Calculated properties

Within PBE, Mg3Sb2P4 (P-43m, no. 215) (+2.4% (001) biaxial strain) is found to have a density of states within about 0.2 eV of the Fermi energy of 0.212 states/eV per atom.
Within PBE, PbGeC2 (P-4m2) (+1% uniaxial strain along [110]) is found to have a V/N of 15.6 Å3/atom.
Within SevenNet-0 (machine-learned potential), CuIn2 (R3m, no. 160) is found to have a V/N of 21.2 Å3/atom.
Hf3GeO8 (Cmmm, no. 65) (external pressure of 12 GPa) was studied in r²SCAN, where its V/N equals 9.8 Å3/atom.
TiNiAl2 (I4/mmm, no. 139) (uniaxially strained by +1.5% along [001]) was studied in PBE, where its min. optical phonon freq. at Γ (imag. as negative) equals 141.3 cm^-1.
Within PBEsol, PbSi2N4 (Pm) is found to have a calculated electronic band gap of 0.78 eV.
Within PBE, IrNbS (Pmn21, no. 31) is found to have a me* of 0.62 m_0.
Within PBE+D3(BJ), SnCdO2 (Cm, no. 8) is found to have a density ρ of 5.820 g/cm3, an average nearest-neighbor distance ⟨dNN⟩ of 2.145 Å, an a of 14.79 Å, a lattice parameter b of 5.578 Å, a unit-cell edge length c of 5.546 Å and a ∠(a, c) of the conventional cell of 100.1 degrees.
CuCl (P4/nmm, no. 129) was studied in MACE-MPA-0 (machine-learned potential), where its ΔHf equals -0.46 eV/atom. Experimentally, CuCl (nantokite, F-43m) has a formation enthalpy of -137.2 kJ/mol (298 K).
A15 Nb3Pt (Pm-3n, no. 223) (+1.5% (111) biaxial strain) was studied in r²SCAN, where its density of states within about 0.2 eV of the Fermi energy equals 1.198 states/eV per atom, its strain energy per atom equals 6.521 meV per atom and its half-trace of the in-plane stress tensor (compression negative) equals 4.223 GPa.
Within PBEsol, ordered Sc0.5In0.5N (R-3m, no. 166) (+3% (11-20) biaxial strain) is found to have a relative change in the (11-20) interplanar spacing of -1.491 %.
SrCN2 (R-3m) was studied in PET-OMat-S (machine-learned potential) (remark: without LO-TO splitting), where its highest phonon wavenumber at q = 0 (without LO–TO splitting) equals 602 cm^-1.
Within LDA, Ti2IrCu (P21/m, no. 11) is found to have a V/N of 14.0 Å3/atom.
Within rev-vdW-DF2, ordered PtS0.2Se1.2Te0.6 (P3m1, no. 156) is found to have a ΔHf of -0.35 eV/atom.
Within SevenNet-l3i5 (machine-learned potential), PdNiCo2Sn4 (P-3m1, no. 164) is found to have a c44 of 52.69 GPa and a Poisson's ratio (Hill) of 0.409.
Pb2MoO5 (C2/m) (+2% uniaxial strain along [010], other dimensions held) was studied in r²SCAN (remark: doubtful), where its me* equals 1.09 m_0.
Within PET-MAD-S 1.6 (machine-learned potential), ordered Sn0.25Si0.75Se2 (P-4, no. 81) is found to have an arithmetic mean of the Voigt and Reuss shear moduli of 12.93 GPa, an isotropic Young's modulus in the Voigt–Reuss–Hill (VRH) scheme of 32.67 GPa, a c11 of 40.92 GPa, a c12 of 2.62 GPa, a c13 of 25.53 GPa and a c33 of 40.42 GPa.
Within PBEsol, ordered In0.8Ga0.2P0.4As0.6 (R3m, no. 160) (+1% (11-20) biaxial strain) is found to have an a of 4.207 Å, a unit-cell edge length c of 51.88 Å, a density ρ of 5.153 g/cm3, an average nearest-neighbor distance ⟨dNN⟩ of 2.552 Å, a shortest P–neighbor distance in the first coordination shell of 2.501 Å and a longest P–neighbour distance in the first coordination sphere of 2.572 Å.
Within HSE06@PBE, SiO2 (I4/mmm, no. 139) (external pressure of 9 GPa) is found to have a calculated electronic band gap of 7.18 eV. In the lab, SiO2 (phase not stated) at ambient pressure shows a band gap of 9.0 eV (indirect).
hcp Ir (P63/mmc) (at 5 GPa) was studied in r²SCAN (remark: without LO-TO splitting), where its highest phonon wavenumber at q = 0 (without LO–TO splitting) equals 207 cm^-1.
Within PET-MAD-S 1.6 (machine-learned potential), AlSbP2Br2 (P2/m, no. 10) is found to have an arithmetic mean of the Voigt and Reuss shear moduli of 23.94 GPa and an isotropic Young's modulus in the Voigt–Reuss–Hill (VRH) scheme of 60.30 GPa.
ordered Mg0.5Zn0.5MoO4 (P2, no. 3) was studied in PET-OMat-S (machine-learned potential), where its bulk modulus B0 equals 126 GPa.
Within HSEsol, InGa3Te4 (P3m1) (remark: doubtful: the step to a band edge, which was taken from another method's bands, may not hold here) is found to have a calculated electronic band gap of 0.74 eV.
TiSiO4 (I41md, no. 109) was studied in SevenNet-l3i5 (machine-learned potential), where its V/N equals 9.3 Å3/atom.